We ran transition-state theory on ωB97M-V//r2SCAN+rVV10 on the reaction O-[C4H12NSi]* + Hf(MeCp)2Me2 → O-Hf(MeCp)2Me* + [C4H12NSi]Me (Hf(MeCp)2Me2 = dimethylbis(methylcyclopentadienyl)hafnium) at a full inhibitor layer of bis(dimethylamino)dimethylsilane (bound by SiMe2(NMe2)2 + H* → SiC4H12N* + C2H7N; 1.7 per nm²), less one molecule per cell, on amorphous HfO2 with 6.7×10¹⁴ OH/cm² (1.19 nm² cell, gas at 10 Pa) (remark: not checked against measurements; an unconfirmed saddle; one patch of a glass that a learned potential made; other bonds change too; with estimated vibrations) and found that its log10 of the forward rate constant from the adsorbed state (s⁻¹) at 250 °C is -16.5.
When InGaZnO4 (R3m) with Si on 4% of the In sites (4.9×10²⁰ cm⁻³) (crystal with Ga and Zn in separate layers, periodic array of neutral dopants, at the undoped r2SCAN lattice, no spin-orbit coupling) is calculated with r²SCAN (remark: the same calculation in HSE06 missed its lab check), the Burstein–Moss shift of the undoped host at the same electron concentration in the rigid-band approximation is 0.794 eV, the optical mass for the same number of electrons added to the frozen bands of the undoped host is 0.354 m_0 and the unscreened ħω_p (undoped host, rigid bands, same electron concentration) is 1.38 eV.
We ran r2SCAN+rVV10 on the reaction Si3H8(g) → SiH(SiH3)2* + H* (dissociative adsorption) at two top atoms that surface each other across a trough (bare Si and bare Si) on hydrogen-passivated silicon (110) surface outside the reaction site (1.25 nm² cell) (remark: the saddle may be that of another motion) and found that its zero-point energy correction to the activation energy from the adsorbed state is -0.03 eV and its zero-point energy correction to the transition-state energy relative to the separated reactants is -0.04 eV.
When a surface Rh atom (bonded to 9 Rh, and to N of the adsorbate; 0.3 Å above the adsorbate-free surface's top heavy atom; one of 2 alike) beside intact adsorbed Ta(NMe2)5 on clean Rh(111) surface (coverage 1.01 per nm²) is calculated with r2SCAN ΔSCF on r2SCAN+rVV10 geometries (remark: its lab check passed, but had no case like this; at best metastable, as a reacted form is lower), the Rh 3d5/2 XPS peak position on a Fermi-referenced binding-energy scale calibrated with one measured line is 307.07 eV, the XPS chemical shift of Rh 3d5/2 from the substrate component is -0.15 eV, the initial-state term of ΔEB(Rh 3d5/2) relative to the substrate line is -0.32 eV and the ΔBE_final(Rh 3d5/2) vs. substrate peak is 0.17 eV.
When a Ga atom (neighbours O at 1.80, 1.83, 1.88 and 1.90 Å; nearest metal Zn at 3.11 Å; 4.53 Å from the defect) at an O vacancy (charge +1; the missing O was bonded to 1 Ga and 3 Zn; nearest metals Zn at 1.7 Å, Zn at 2.0 Å, Zn at 2.6 Å, Ga at 2.7 Å and Ga at 3.4 Å) in a-In–Ga–Zn–O with cation ratio In:Ga:Zn = 1:3:6 is calculated with LAK on r2SCAN geometries (remark: not checked against measurements; a learned potential made the glass; the isotropic part lacks core polarization; this form is never the stable one in HSE06), the ⁶⁹Ga isotropic hyperfine coupling constant is 32.0 MHz, the smallest-magnitude principal value of the ⁶⁹Ga hyperfine tensor is 29.6 MHz, the principal value of A(⁶⁹Ga) with the second-largest magnitude is 29.8 MHz and the largest-magnitude principal value of the ⁶⁹Ga hyperfine tensor is 36.5 MHz.
We ran ωB97M-V/SMD//B3LYP-D4 on the aqueous cleavage of the Si-O bond of Si(OSiH3)2F-OSiH3 (a cluster model of SiO2) by HF2⁻ (3 further explicit waters, etchant at 1 mol/L, associative path) (remark: this method missed its lab check) and found that its electronic energy of the product complex relative to the isolated reactants is -79.1 kJ/mol.
We ran r2SCAN with HSE06 band edges on Ce on Si's site in Si2ON2 [Cmc21] (remark: less sure for a partly filled d or f shell; the host's gap may be too narrow; not checked against measurements) and found that its trap level Et − Ev (0/-) is 3.78 eV and its trap depth Ec − Et (0/-) is 2.83 eV.
We ran transition-state theory on rev-vdW-DF2//r2SCAN+rVV10 on the reaction MoOF4 → MoOF4* (between the inhibitors) at a full inhibitor layer of butanethiol (bound by BuSH → C4H9S* + ½ H2; 5.6 per nm²), less one molecule per cell, on TiN (100), bare (1.78 nm² cell, gas at 10 Pa) (remark: not checked against measurements; from a constrained structure, not a true saddle; other bonds change too; the adsorbed precursor is ionized, so this holds only at about one per cell; the product can fall back, so it assumes a further step that takes 1 s; the reference layer relaxed to a lower form; the top may be a constrained point on the way into the layer; with estimated vibrations) and found that its lg(r_net / s⁻¹) per site, competing pathways excluded, T = 250 °C is -2.5, its lg(r_net / s⁻¹) per site, competing pathways excluded, T = 400 °C is -5.1 and its lg(r_net / s⁻¹) per site, competing pathways excluded, T = 550 °C is -6.7.
We ran r2SCAN+rVV10//rev-vdW-DF2 on NH2(ads) on IrAl(110) with Al/Ir termination (remark: the same calculation in rev-vdW-DF2 missed its lab check) and found that its formation energy relative to NH3(g) and H2(g) is -0.60 eV.
We ran transition-state theory on rev-vdW-DF2//r2SCAN+rVV10 on the reaction Mo(PhEt)2 → C16H19Mo* + H* (by C-H scission; Mo(PhEt)2 = bis(ethylbenzene)molybdenum) at a full inhibitor layer of ethanol (bound by EtOH → C2H5O* + ½ H2; 5.9 per nm²), less one molecule per cell, on clean Mo(110) surface (1.54 nm² cell, gas at 10 Pa) (remark: not checked against measurements; an unconfirmed saddle; assumes that the H is carried off; the inhibitors move aside, over an unknown barrier; the reference layer relaxed to a lower form; with estimated vibrations) and found that its lg(r_net / s⁻¹) per site, competing pathways excluded, T = 150 °C is -5.0, its lg(r_net / s⁻¹) per site, competing pathways excluded, T = 250 °C is -4.4 and its lg(r_net / s⁻¹) per site, competing pathways excluded, T = 350 °C is -4.0.
When zinc blende GaN with compensating vacancies on 4.17% of the cation sites and compensating vacancies on 4.17% of the N sites (stress-free, Ga46N46 cell) is calculated with r2SCAN+rVV10, the a is 4.502 Å.
When a free-standing (010) film of 4 cation layers cut from polar orthorhombic (Pca21) ZrO2 (polar axis c, with 2 × (O replaced by 2 F) on each face per 27 Å² cell) is calculated with one-shot HSE06 on r2SCAN+rVV10 orbitals and geometries (remark: not checked against measurements; it may have no barrier to the lower form; only metastable; the k-mesh can miss a band edge), the EA (bulk band edge, higher-vacuum-level surface) is 4.88 eV and the bulk-referenced electron affinity (lower-vacuum-level side) is 3.11 eV.
When an In atom (bonded to 7 O; 2.36 Å from the defect) at interstitial H (charge -1; as a hydroxyl; nearest metals In at 2.4 Å, In at 2.5 Å, In at 2.9 Å, Ga at 2.9 Å and Ga at 3.3 Å) in amorphous In-Ga-Zn oxide (In:Ga:Zn = 3:1:1) is calculated with r²SCAN (remark: not checked against measurements; a learned potential made the glass; metals trap two of the electrons, and in HSE06 such forms are almost never as stable as charge +1; without the cell's charged background, about 0.2 eV higher per unit of positive charge; with the core hole its sign may differ), the ΔEB(In 1s, initial state) with respect to the pristine-film In average is 0.12 eV and the In 1s BE shift (initial state only, same atom, defective minus pristine) is -0.24 eV.
When the reaction Si-O + HF → Si-F + H-O of one molecule with one Si-O bond in SiO2 (amorphous, ordinary density, from bond switching) (at one 1.62 Å bond picked for a low transition state, with the attacked Si bonded to 4 O, and the leaving O to 2 Si at an angle of 122° to the bond) is calculated with r2SCAN+rVV10 (remark: this method missed its lab check on reaction energies; the glass is a bond-switching model; the attacked bond doesn't fully break), the Gibbs free energy of reaction at 25 °C with each gas at 1 bar is -0.06 eV, the Gibbs free energy of reaction at 400 °C with each gas at 1 bar is 0.54 eV and the Gibbs free energy of reaction at 900 °C with each gas at 1 bar is 1.30 eV.
When substitutional Mg on the Zn site complexed with an O interstitial in InGaZnO4 [P2/m] (with its cations ordered, in its lowest form at each charge) is calculated with HSE06 (remark: not checked against measurements), the lowest diagonal component of the elastic dipole tensor in its principal axes, for charge state -2 and a Fermi level at the valence band edge (positive if it swells the crystal) is -1.5 eV, the elastic dipole P_mid (intermediate eigenvalue, positive for outward expansion of the crystal), charge -2, EF = VBM is 10.7 eV and the elastic dipole tensor, max. principal value (q = -2, EF at VBM, > 0 for expansion) is 15.8 eV.
When substitutional F (F_Si) in the off-centre configuration in TiSi2 [Cmcm] (the 4c Si site whose nearest neighbor is Si at 2.38 Å) is calculated with RPBE + defect scattering theory (remark: not checked against measurements), the orientationally averaged specific residual resistivity (dilute limit) is 62.2 μΩ cm per at.%.
When the reaction [RhCl(CO)2]2(g) + SiHCl3(g) + 2 H2(g) → Rh2Si(s) + 4 CO(g) + 5 HCl(g) is calculated with optB88-vdW//rev-vdW-DF2 (remark: this method missed its lab check, putting depositions too far uphill), the ΔE_rxn (electronic) is 3.65 eV, the ΔG_rxn (200 °C, each gas at 1 bar) is 0.04 eV, the ΔG_rxn (300 °C, each gas at 1 bar) is -0.66 eV and the ΔG_rxn (400 °C, each gas at 1 bar) is -1.35 eV.
When Sn on W's site at the top of the slip by 1/2[1-11] on (110) in W [Im-3m] is calculated with PBEsol on r2SCAN geometries (remark: not checked against measurements), the E_seg at the site nearest the fault plane, negative for binding is -0.925 eV.
When interstitial Ru in amorphous Y2Si2O7 (charge 0, mean over cells' lowest sites) is calculated with DD-PBE0 on r2SCAN geometries (remark: not checked against measurements; a learned potential made the glass), the solution energy relative to a free Ru atom is -1.55 eV.
We ran PBEsol + Boltzmann transport with a constant mean free path on TiP-type HfAs [P6_3/mmc] (r2SCAN structure) (remark: the same calculation in r2SCAN missed its lab check) and found that its ordinary Hall effect (OHE) coefficient in a weak a-axis magnetic field at 295 K (negative for electrons) is -12.8 ×10⁻¹⁰ m³/C, its normal Hall coefficient at 295 K in a weak magnetic field parallel to c (negative for n-type conduction) is -9.82 ×10⁻¹⁰ m³/C and its direction-averaged ordinary low-field Hall coefficient RH at 295 K (negative for electrons) is -11.8 ×10⁻¹⁰ m³/C.
When the aqueous conversion of [Ge(C2H5O2)(OH)3] (tetrahedral, singlet, ligand bound by 1 alcohol O, protonated at alcohol O) to [Ge(C2H4O2)(OH)2] (tetrahedral, singlet, ligand bound by 2 alcohol O) (balanced by liquid water; ligand, in any protonation state: ethylene glycol) is calculated with ωB97M-V/SMD//B3LYP-D4 with no outer waters (remark: not checked against measurements), the ΔG⦵ at 25 °C is 8.8 kJ/mol.
We ran optB88-vdW//PBE0-D3(BJ) on the gas-phase reaction SiI3OCH(CH3)2 → CH3CHCH2 + SiI3OH (remark: not checked against measurements) and found that its ΔH_rxn at 298 K is 71.5 kJ/mol.
When wurtzite ZnO doped with 16.7% Mg on the cation sites ((0001) film at -3% biaxial strain, one quasi-random Zn40Mg8O48 cell, uniform polarization reversal through the layered hexagonal structure) is calculated with PBEsol (remark: not checked against measurements), the barrier height for polarization switching is 346.3 meV per formula unit and the energy difference between the reversed and initial states at fixed dopant positions is -0.1 meV per formula unit.
When vacancy-compensated Y-doped Hf0.5Zr0.5O2 (monoclinic, P21/c) with 12.5% Y on cation sites and 3.12% vacancies on O sites (clamped to the polar phase's (001) plane at 0% biaxial strain, in its own lowest orientation, one quasi-random Hf14Zr14Y4O62 cell) is calculated with r2SCAN+rVV10, the average transverse effective charge Z*T of Y is 3.94 e, the average transverse effective charge Z*T of Hf is 5.11 e, the average transverse effective charge Z*T of Zr is 5.17 e and the average transverse effective charge Z*T of O is -2.58 e.